According to PBEsol ΔSCF on r2SCAN+rVV10 geometries, a Cl atom (in AlCl2; bonded to Al) of reacted AlCl3 (split into AlCl2 (on O) and Cl (on Si)) on surface of dried amorphous SiO2, with exposed Si atoms under strain and 1.4 free OH per square nanometre (surface concentration Γ = 0.69 nm⁻²) (remark: its lab check passed, but had no case like this; one small patch, and a learned potential made the glass; the surface is metastable, as it has a lower form; other products may be lower) has a core-level Cl 2p3/2 binding energy (from the vacuum level of the adsorbate-free surface, calibrated to one measured line) of 204.64 eV.
At the r2SCAN ΔSCF on r2SCAN+rVV10 geometries level, a Cl atom (bonded to Ir of the surface) of reacted WCl6 (split into Cl5W (on Ir and O) and Cl (on Ir)) on Ir(111)-(2×2) with 0.25 ML of O in fcc sites (surface concentration Γ = 0.98 nm⁻²) (remark: its lab check passed, but had no case like this; other products may be lower) shows a core-level Cl 2p3/2 binding energy (from the Fermi level, calibrated to one measured line) of 196.84 eV.
At the r2SCAN ΔSCF on r2SCAN+rVV10 geometries level, a Cl atom (bonded to Si, and to Si of the surface) of intact adsorbed SiMe3Cl on bare Si(100) in the p(2×2) buckled-dimer reconstruction (surface concentration Γ = 0.85 nm⁻²) (remark: its lab check passed, but had no case like this; at best metastable, as a reacted form is lower) shows a core-level Cl 2p3/2 binding energy (from the vacuum level of the adsorbate-free surface, calibrated to one measured line) of 205.50 eV.
At the RPBE ΔSCF on r2SCAN+rVV10 geometries level, a Cl atom (in ClSi; bonded to Si) of reacted Si2Cl6 (split into Cl3Si2 (on Ru) and 3 × Cl (on Al and Ru)) on bare RuAl(110) surface (surface concentration Γ = 1.00 nm⁻²) (remark: its lab check passed, but had no case like this; other products may be lower) shows a core-level Cl 2p3/2 binding energy (from the Fermi level, calibrated to one measured line) of 199.40 eV.
According to PBEsol ΔSCF on r2SCAN+rVV10 geometries, a Cl atom (bonded to 4 Cu of the surface) of reacted MoO2Cl2 (split into ClMoO2 (on Cu) and Cl (on Cu)) on pristine copper (100) substrate (surface concentration Γ = 0.99 nm⁻²) (remark: its lab check passed, but had no case like this; other products may be lower) has a core-level Cl 2p3/2 binding energy (from the Fermi level, calibrated to one measured line) of 198.77 eV.
According to r2SCAN ΔSCF on r2SCAN+rVV10 geometries, a Cl atom (in ClP; bonded to P) of reacted PCl3 (split into ClP (on O and Ru) and 2 × Cl (on Ru)) on Ru(0001)-(2×2) with 0.25 ML of O in hcp sites (surface concentration Γ = 0.99 nm⁻²) (remark: its lab check passed, but had no case like this; other products may be lower) has a core-level Cl 2p3/2 binding energy (from the Fermi level, calibrated to one measured line) of 198.57 eV.
According to r2SCAN ΔSCF on r2SCAN+rVV10 geometries, a Cl atom (in Cl3Hf; bonded to Hf, and to Pt of the surface) of the adsorbed product of the step HfCl4 → HfCl3* + Cl* on pristine platinum (111) substrate (surface concentration Γ = 0.94 nm⁻²) (remark: its lab check passed, but had no case like this; the program warned about the relaxation's electronic state; the product may have lower forms) has a core-level Cl 2p3/2 binding energy (from the Fermi level, calibrated to one measured line) of 197.97 eV.
At the PBEsol ΔSCF on r2SCAN+rVV10 geometries level, a Cl atom (bonded to Si; one of 5 alike) of intact adsorbed Si2Cl6 on clean NiSi(010) (Pnma setting, b the shortest axis) (surface concentration Γ = 0.89 nm⁻²) (remark: its lab check passed, but had no case like this; the thin slab distorts; the surface is metastable, as it has a lower form; at best metastable, as a reacted form is lower; a charge-transfer final state, so the main line may lie higher) shows a core-level Cl 2p3/2 binding energy (from the Fermi level, calibrated to one measured line) of 200.57 eV.